Calculated properties

hybrid DFT (HSE06) gives Sc10Sn3Sb3 in P-62m a density of states within about 0.4 eV of the Fermi level of 0.575 states/eV per atom.
r2SCAN+SOC predicts that a neutral gallium vacancy defect (site 5 of 6) in AsGa₆N₅ in Cm, monoclinic (periodic cell with 24 atoms) (remark: doubtful: a label or description may not fit the structure that was computed) has a density of states within about 0.4 eV of the Fermi level of 0.118 states/eV per atom.
r2SCAN+rVV10 gives Cu₂FePt in I4̄m2, tetragonal a density of states within about 0.4 eV of the Fermi level of 0.558 states/eV per atom, a spin polarisation near the Fermi level of -55.68 % and a largest spin moment on one atom of 3.346 μB.
r2SCAN+SOC gives a neutral calcium-on-scandium antisite defect in AlCaPt₂Sc in I4̄m2, tetragonal (periodic cell with 45 atoms) a density of states within about 0.4 eV of the Fermi level of 0.490 states/eV per atom.
DFT (r2SCAN) gives PdRuSb in F4̄3m, cubic a density of states within about 0.4 eV of the Fermi level of 0.573 states/eV per atom, a shear modulus (Hill average) of 48.89 GPa, a Young's modulus (Hill average) of 133.1 GPa, an elastic constant C11 of 226.4 GPa, an elastic constant C12 of 126.1 GPa and an elastic constant C44 of 48.05 GPa.
DFT (PBEsol) predicts that a neutral interstitial nitrogen atom in PtTi₂ in I4/mmm, tetragonal (periodic cell with 27 atoms) has a density of states within about 0.4 eV of the Fermi level of 0.783 states/eV per atom.
DFT (r2SCAN) gives antimony at a substitutional site in palladium (substitution level 1/27) a density of states within about 0.4 eV of the Fermi level of 1.454 states/eV per atom.
DFT (PBEsol) gives substitutional tin on the carbon site (site 6 of 8) in C₈Si₅W₃ in Pm, monoclinic (substitution level 1/16) a density of states within about 0.4 eV of the Fermi level of 0.347 states/eV per atom.
r2SCAN-L gives Ge₃La₂Pt in Pmm2, orthorhombic a density of states within about 0.4 eV of the Fermi level of 0.455 states/eV per atom.
DFT (PBEsol) gives a neutral aluminum vacancy defect in AlIrMgRh in F4̄3m, cubic (periodic cell with 32 atoms) a density of states within about 0.4 eV of the Fermi level of 0.505 states/eV per atom.
r2SCAN+D3(BJ) predicts that a neutral tellurium-on-selenium antisite defect (next to 3 Zr) in Se₂Te₂TiZr in P3m1, trigonal (periodic cell with 24 atoms) has a density of states within about 0.4 eV of the Fermi level of 0.357 states/eV per atom.
DFT (PBEsol) gives neutral interstitial scandium in GaNSc₂Zr in P4/mmm, tetragonal (periodic cell with 40 atoms) a density of states within about 0.4 eV of the Fermi level of 0.582 states/eV per atom.
hybrid DFT (HSE06) gives Y2Mn2ReNiSi4 in I-4 a density of states within about 0.4 eV of the Fermi level of 0.304 states/eV per atom, a spin polarisation near the Fermi level of -6.70 %, a largest spin moment on one atom of 4.077 μB and an energy of mixing from Y2Mn3NiSi4 and Y2Re3NiSi4 in the P-4m2 structure of -22.59 meV/atom.
rev-vdW-DF2 predicts that AuGa₃Mg₃Pd₂ in P6̄2m, hexagonal (remark: doubtful) has a density of states within about 0.4 eV of the Fermi level of 0.309 states/eV per atom.
DFT (PBEsol) predicts that AuCu₅Y₈Zn₂ in I4/mmm, tetragonal has a density of states within about 0.4 eV of the Fermi level of 0.744 states/eV per atom, a shear modulus (Hill average) of 37.89 GPa, a Young's modulus (Hill average) of 97.75 GPa, a highest zone-centre vibration of the computed cell of 170.4 cm⁻¹, an energy of mixing from Y4Au3Zn and Y4Cu3Zn in the P4/mmm structure of 1.307 meV/atom and a Poisson's ratio (Hill average) of 0.290.
DFT-LDA predicts that Al₂Ti₃W in P4/mmm, tetragonal has a density of states within about 0.4 eV of the Fermi level of 0.762 states/eV per atom.